Calculated properties

[PBEsol] monoclinic Sc4SbBi3 (110) (P2/c, No. 13), slab thickness = 10.6 Å: surface energy = 0.87 J/m2
[LDA] 1T-titanium(IV) sulfide, cadmium substituting for titanium, 1 out of 9: substitution energy = 4.95 eV
[r2SCAN] tetragonal ScNi2Al2 intermetallic (P4/nmm, No. 129), tantalum substituting for scandium, 1 out of 8: density of states within about 0.4 eV of the Fermi level = 0.630 states/eV per atom
[LAK] trigonal Ti3ZrSb2P2 (P3m1, No. 156): density of states within about 0.4 eV of the Fermi level = 0.401 states/eV per atom
[rVV10] monoclinic niobium tungsten sulfide NbW3S8 (Pm, No. 6): density of states within about 0.4 eV of the Fermi level = 0.302 states/eV per atom, shear modulus (Hill average) = 36.80 GPa, Young's modulus (Hill average) = 91.36 GPa, Poisson's ratio (Hill average) = 0.241
[r2SCAN] FePt4 (I4/m), (110) surface, 8.7 Å film: surface energy = 2.20 J/m2
[PBEsol] rhombohedral Ag2CuAl2 intermetallic (R3m, No. 160): density of states within about 0.4 eV of the Fermi level = 0.294 states/eV per atom
[HSE06] hexagonal La6In2Al intermetallic (P-62m, No. 189), (10-10) facet, slab thickness = 21.9 Å: work function = 2.63 eV
[r2SCAN] tetragonal Fe4CoPd2Ni intermetallic (P4/mmm, No. 123), neutral iron-site vacancy, supercell of 32 atoms: density of states within about 0.4 eV of the Fermi level = 0.673 states/eV per atom, spin polarisation near the Fermi level = -62.93 %, net spin moment of the cell = 58.16 μB, largest spin moment on one atom = 3.221 μB
[vdW-DF] tetragonal MnIr7 intermetallic (I4/mmm, No. 139): density of states within about 0.4 eV of the Fermi level = 0.978 states/eV per atom, largest spin moment on one atom = 3.080 μB
[HSE06+D3] monoclinic B7N4P3 (Cm, No. 8), two-dimensional crystal, 2 ML: mean distance to the nearest neighbour = 1.544 Å, height between the outermost atoms = 3.917 Å, mean spacing of the layers = 3.633 Å
[r2SCAN+rVV10] trigonal Pt2S2SeTe (P3m1, No. 156), antimony substituting for tellurium (site 2 of 2), 1 out of 6: substitution energy = 0.03 eV
[r2SCAN] monoclinic PdAu6In2 intermetallic (C2/m, No. 12), (010) facet, slab thickness = 4.1 Å (remark: doubtful: the cells may differ in a second way, such as a distortion that only some of them made, so their differences needn't come from the stated change): surface energy = 0.94 J/m2
[LDA] monoclinic Sc8FeCu2 intermetallic (C2/m, No. 12): density of states within about 0.4 eV of the Fermi level = 0.892 states/eV per atom
[r2SCAN] Au4Al3 (I4/mmm), (110) surface, 12.2 Å film: computed band gap = 0.00 eV
[PBEsol] orthorhombic NiMoO4 (nickel molybdate) (Cmcm, No. 63), (110) facet, slab thickness = 9.4 Å: net moment = 0.33 μB/atom
[PBEsol+DMFT] L12 CrPt3 (Pm-3m), (111) surface, 6.7 Å film: largest lasting moment of a d shell in the paramagnet = 4.087 μB, largest instantaneous moment of a d shell = 4.215 μB
[PBEsol] hexagonal UHg2 intermetallic (P6/mmm, No. 191), (10-10) facet, slab thickness = 17.6 Å: work function = 4.52 eV
[HISS] tetragonal lanthanum manganese platinum arsenide La2MnPt3As4 (P-4m2, No. 115), neutral arsenic-site vacancy (site 3 of 3), supercell of 30 atoms (remark: not the ground state): density of states within about 0.4 eV of the Fermi level = 0.252 states/eV per atom, spin polarisation near the Fermi level = 0.18 %, net spin moment of the cell = 14.28 μB, largest spin moment on one atom = 4.498 μB
[PBEsol] RbKS (Pnma), (110) surface, 10.6 Å film: ionization energy = 3.07 eV
[r2SCAN] monoclinic La3Pt2Zn4 intermetallic (C2/m, No. 12): lattice constant a = 11.20 Å, lattice constant b = 4.428 Å, lattice constant c = 8.640 Å
[r2SCAN] TiPd2 (I4/mmm), Na substituting for Ti, 1 in 9: density of states within about 0.4 eV of the Fermi level = 0.624 states/eV per atom
[HSEsol] orthorhombic K3F2Br (100) (Immm, No. 71), slab thickness = 8.5 Å: electron affinity = 1.02 eV
[r2SCAN] tetragonal PdCuAl2 intermetallic (P4/mmm, No. 123), neutral copper-site vacancy, 32-site supercell, all Δμ = 0 relative to the elemental phases: defect formation energy = 0.49 eV